{"formula": "CuTi", "sg": "P4/nmm, tetragonal", "case": "under biaxial strain of -4.5% in the (001) plane, other dimensions fixed", "xc": "r2SCAN", "theoretical bandgap energy [eV]": 0.00}
{"formula": "InB₃N₄", "sg": "Imm2, orthorhombic", "xc": "optB88-vdW", "theoretical direct band gap [eV]": 0.485}
{"formula": "Zn₅Mg₂O₇", "sg": "R3m, rhombohedral", "xc": "mBJ", "theoretical bandgap energy [eV]": 2.88}
{"formula": "SiGe₃N₄O₂", "sg": "P1, triclinic", "case": "ε_[010] = +0.8%, uniaxial", "xc": "PBE0@PBE", "theoretical direct band gap [eV]": 5.305}
{"formula": "Sn₂TiS₆", "case": "free-standing 2D crystal, strained -1.5% along both in-plane axes", "xc": "LDA", "theoretical bandgap energy [eV]": 0.40}
{"formula": "GaIn₅Sb₆", "sg": "Pm, monoclinic", "case": "[010] axis strained by +2.4%, remaining dimensions unchanged", "xc": "PBEsol", "remark": "doubtful", "energy difference ΔE with respect to the unstrained lattice [meV/atom]": 4.359}
{"formula": "body-centered cubic Ta", "observed": "bulk modulus = 196.3 GPa", "xc": "r2SCAN", "incompressibility [GPa]": 201}
{"formula": "RuO4", "sg": "C2/c", "case": "+1.6% uniaxial strain along [001], other dimensions held", "xc": "HSE06@PBE", "theoretical bandgap energy [eV]": 3.73}